Simulation summary

* a free-standing (112) film of 8 cation layers cut from tetragonal (P42/nmc) Hf0.5Zr0.5O2, indexed on a 3.6 × 3.6 × 5.2 Å cell, Hf and Zr in alternate planes, at +1.5% biaxial strain, bare: r2SCAN+rVV10 (remark: not checked against measurements; it may have no barrier to the lower form; only metastable) mean bond length in cation layer 1 (counted from the surface, mean of both faces) 2.038 Å, mean bond length in cation layer 2 (counted from the surface, mean of both faces) 2.107 Å, mean bond length in cation layer 3 (counted from the surface, mean of both faces) 2.162 Å, mean bond length in cation layer 4 (counted from the surface, mean of both faces) 2.125 Å